{"compound": "NaSiH2", "space_group": "P-3m1", "method": "r2SCAN", "volume [Å³ per atom]": 18.5}
{"compound": "In6WO12", "space_group": "R-3", "method": "r2SCAN", "density [g/cm³]": 7.55, "energy above competing phases [meV/atom]": 7, "cohesive energy [eV/atom]": 4.91}
{"compound": "VCoB3", "space_group": "Cmcm", "method": "r2SCAN", "bulk modulus [GPa]": 307}
{"compound": "Co(OH)3", "space_group": "Cm", "method": "r2SCAN+U+rVV10", "energy of formation [eV per atom]": -1.14, "expt.": "Co(OH)3 (hexagonal): formation enthalpy = -176.6 kcal/mol, or -1.094 eV/atom (298 K)"}
{"compound": "Mn2Co2B", "space_group": "Ibam", "method": "r2SCAN", "energy of formation [eV per atom]": -0.16}
{"compound": "rhombohedral NdAl3(BO3)4", "method": "PBE", "energy of formation [eV per atom]": -2.79}
{"compound": "ZrF4", "space_group": "Im-3m", "method": "PBE", "density [g/cm³]": 2.78, "cohesive energy [eV/atom]": 5.76, "expt.": "ZrF4 (C2/c): cohesive energy = 5.85 eV per atom (heats of formation); ZrF4 (monoclinic, C2/c): density = 4.54 g/cm³"}
{"compound": "RbNiZn4Sb2", "space_group": "P4/mmm", "method": "r2SCAN+rVV10", "volume [Å³ per atom]": 22.8}